According to r²SCAN, Cu<sub>2</sub>GaSe<sub>3</sub> (No. 44) has a 450 nm reflectance of 24 %, a 550 nm reflectance of 18 %, a 633 nm reflectance of 11 % and a 650 nm reflectance of 10 %.
According to r²SCAN, Ba<sub>2</sub>Ga<sub>2</sub>Al (No. 12) has a 450 nm reflectance of 55 %, a 550 nm reflectance of 54 %, a 633 nm reflectance of 51 % and a 650 nm reflectance of 51 %.
According to r²SCAN, Zr<sub>4</sub>Ru<sub>7</sub>Ge<sub>6</sub> (No. 229) has a 450 nm reflectance of 51 %, a 550 nm reflectance of 61 %, a 633 nm reflectance of 59 % and a 650 nm reflectance of 58 %.
According to r²SCAN, MnP-type cobalt monoarsenide has a 450 nm reflectance of 40 %, a 550 nm reflectance of 46 %, a 633 nm reflectance of 49 % and a 650 nm reflectance of 50 %.
According to r²SCAN, Mg2ZnGa (P4/mmm) has a 450 nm reflectance of 81 %, a 550 nm reflectance of 70 %, a 633 nm reflectance of 80 % and a 650 nm reflectance of 84 %.
According to r²SCAN, MoPt2GeSi2 (Pmc21) has a 450 nm reflectance of 46 %, a 550 nm reflectance of 46 %, a 633 nm reflectance of 47 % and a 650 nm reflectance of 47 %.
According to r2SCAN+rVV10, rhombohedral graphite (carbon) has a 450 nm reflectance of 23 %, a 550 nm reflectance of 24 %, a 633 nm reflectance of 25 % and a 650 nm reflectance of 25 %.
According to r²SCAN, BaIr<sub>2</sub>Zn (No. 166) has a 450 nm reflectance of 41 %, a 550 nm reflectance of 41 %, a 633 nm reflectance of 48 % and a 650 nm reflectance of 50 %.
According to r²SCAN, Y<sub>2</sub>Ag<sub>5</sub>Al<sub>5</sub> (No. 47) has a 450 nm reflectance of 55 %, a 550 nm reflectance of 54 %, a 633 nm reflectance of 52 % and a 650 nm reflectance of 52 %.
At the r²SCAN level, Sc<sub>2</sub>PtZn<sub>16</sub> (No. 160) shows a 450 nm reflectance of 56 %, a 550 nm reflectance of 54 %, a 633 nm reflectance of 54 % and a 650 nm reflectance of 55 %.
According to r²SCAN, Y<sub>2</sub>Rh<sub>2</sub>Sn<sub>3</sub> (No. 12) has a 450 nm reflectance of 48 %, a 550 nm reflectance of 48 %, a 633 nm reflectance of 51 % and a 650 nm reflectance of 51 %.
At the r²SCAN level, Sc<sub>2</sub>Pd<sub>4</sub>Al<sub>3</sub> (No. 64) shows a 450 nm reflectance of 43 %, a 550 nm reflectance of 51 %, a 633 nm reflectance of 56 % and a 650 nm reflectance of 57 %.